Computed values

[r2SCAN+rVV10] clean Ir(111) surface, band of the antisymmetric Ga-C stretch of CH3 bonded to Ga (one mode per cell) at the reacting site after the step GaMe3 → GaMe2* + Me*, supercell cross-section 1.0 nm² (remark: not checked against measurements; the product may have lower forms): infrared intensity (per cell, field normal to the surface) = 0.1 km/mol
[PBEsol] β-Si3N4(0001) with 6.0 NH2 and 6.0 NH per nm², band of the skeletal bend at N bonded to two C and Hf (mixed with the skeletal bend at Hf bonded to five N; 3 modes per cell) at the reacting site after the step N-H* + Hf(NEtMe)4 → N-Hf(NEtMe)3* + HNEtMe, 1.5 nm² cell (remark: not checked against measurements; the product may have lower forms): infrared intensity (per cell, field normal to the surface) = 4.7 km/mol
[PBEsol] α-cristobalite SiO2(101) with 4.9 single silanols per nm², band of the O-C stretch of CH bonded to two C and O (mixed with the Si-O stretch of OH bonded to Si; the lower in wavenumber of 2 such; one mode per cell) at the reacting site after the step O-SiMe3* + [AlMe2(OiPr)]2 → O-Al2Me3(OiPr)2* + SiMe4 (earlier: SiMe3(NMe2) binds at O-H and loses NMe2 as HNMe2), 1.6 nm² cell (remark: not checked against measurements; the product may have lower forms; rough, from few k-points): infrared intensity (per cell, summed over both in-plane directions) = 380 km/mol
[rev-vdW-DF2] otherwise H-covered Si(110), band of the bend of SiH bonded to Ge and two Si (2 modes per cell) at the reacting site after the step Si2H6(g) → Si2H5* + H* (at two bonded surface atoms (bare Ge and bare Ge)), 1.3 nm² cell (remark: not checked against measurements; the product may have lower forms): infrared intensity (per cell, field normal to the surface) = 1.8 km/mol
[r2SCAN+rVV10] hydroxyl-covered (0001) facet of hexagonal-phase La2O3 (10.0 OH/nm²), band of the antisymmetric La-O stretch of OH bonded to three La (mixed with the bend of OH bonded to three La; one mode per cell) at the reacting site before the step O-H* + SiMe3(NMe2) → O-SiMe3* + HNMe2, supercell cross-section 1.2 nm² (remark: not checked against measurements; one of several forms of this termination; less sure, as it couples to atoms that were held): infrared intensity (per cell, field normal to the surface) = 1.2 km/mol
[PBEsol] hydroxylated m-HfO2(-111) with 2.3 terminal and 2.3 bridging OH groups per nm², band of the antisymmetric C-H stretch of CH3 bonded to Al and Hf (one mode per cell) at the reacting site after the step O-H* + AlMe3 → O-AlMe2* + CH4, supercell cross-section 1.3 nm² (remark: not checked against measurements; the product may have lower forms): infrared intensity (per cell, field normal to the surface) = 0.2 km/mol
[rev-vdW-DF2] clean Mo(110) surface, band of the C-H stretch of CH3 bonded to C (the lower in wavenumber of 2 such; 2 modes per cell) at the reacting site after the step SiH3(NiPr2) → SiH3* + NiPr2*, supercell cross-section 1.1 nm² (remark: not checked against measurements; the product may have lower forms): infrared intensity (per cell, field normal to the surface) = 4.4 km/mol
[PBEsol] bare GaN(10-10) surface, band of the Mo-O stretch of O bonded to Mo (one mode per cell) at the reacting site after the step MoO2Cl2 → MoO2Cl* + Cl*, supercell cross-section 1.0 nm² (remark: not checked against measurements; the product may have lower forms; rough, from few k-points): infrared intensity (per cell, summed over both in-plane directions) = 27 km/mol
[PBEsol] (2×2)-O/Ru(0001), 0.25 ML in hcp hollow sites, band of the symmetric Ru-O stretch of O bonded to Mo and two Ru (one mode per cell) at the reacting site after the step MoO2Cl2 → MoO2Cl* + Cl*, supercell cross-section 1.0 nm² (remark: not checked against measurements; the product may have lower forms): infrared intensity (per cell, field normal to the surface) = 2.5 km/mol
[PBEsol] a-InGaZnO4 (6.9 OH/nm²), band of the O-H stretch of weakly hydrogen-bonded OH bonded to Ga and In (one mode per cell) at the reacting site after the step O-H* + SiH3(NiPr2) → O-SiH3* + HNiPr2, supercell cross-section 1.2 nm² (remark: not checked against measurements; one small patch, and a learned potential made the glass; the product may have lower forms; rough, from few k-points): infrared intensity (per cell, summed over both in-plane directions) = 460 km/mol
[PBEsol] clean Si0.25Ge0.75(001)-2×1, band of the scissor of PH2 bonded to Si (one mode per cell) at the reacting site after the step PH3(g) → PH2* + H* (at the two atoms of one dimer (bare Si and bare Si)), supercell cross-section 2.5 nm² (remark: not checked against measurements; the product may have lower forms): infrared intensity (per cell, field normal to the surface) = 2.2 km/mol
[PBEsol] bare Rh(111), band of the Rh-O stretch of O bonded to Mo and Rh (2 modes per cell) at the reacting site after the step MoO2Cl2 → MoO2Cl* + Cl*, 1.0 nm² cell (remark: not checked against measurements; the product may have lower forms): infrared intensity (per cell, field normal to the surface) = 1.2 km/mol
[rev-vdW-DF2] Ge(100)-(2×1), with one OH and one H on each dimer, and every OH on the same side of the row, band of the rock of CH3 bonded to C (mixed with the rock of CH3 bonded to N; C-C stretch of CH3 bonded to C; the higher in wavenumber of 2 such; 4 modes per cell) at the reacting site after the step O-H* + Hf(NEtMe)4 → O-Hf(NEtMe)3* + HNEtMe, 1.3 nm² cell (remark: not checked against measurements; the product may have lower forms): infrared intensity (per cell, field normal to the surface) = 11 km/mol
[rev-vdW-DF2] a-Al2O3 (7.2 OH/nm²), band of the bend of OH bonded to Al (mixed with the Al-O stretch of O bonded to two Al and Hf; one mode per cell) at the reacting site after the step O-H* + HfCl4 → O-HfCl3* + HCl, supercell cross-section 1.1 nm² (remark: not checked against measurements; one small patch, and a learned potential made the glass; other bonds also changed, which the equation doesn't show; the product may have lower forms): infrared intensity (per cell, field normal to the surface) = 94 km/mol